Calculated properties

CdInSbS [R3m, #160] by vdW-DF2 -> formation energy -0.4 eV per atom
Rb2PdCd2Cl8 [C2/m, #12] by mBEEF (remark: doubtful) -> mean electron effective mass 4.09 electron masses